When Ge3 O8 Zr1 in #115 is calculated with DFT (PBEsol), the electron effective mass m* is 0.36 mₑ.
We ran r2SCAN meta-GGA on chromium arsenate in #63 (remark: not the ground state) and found that its electron effective mass m* is 0.66 mₑ.
When Cd1 Mg1 Te4 Zn2 in #6 is calculated with DFT (PBEsol), the electron effective mass m* is 0.10 mₑ.
We ran r2SCAN meta-GGA on HfZr3O8 in Cmmm (on the lattice of HfSn3O8) (remark: doubtful) and found that its electron effective mass m* is 0.81 mₑ.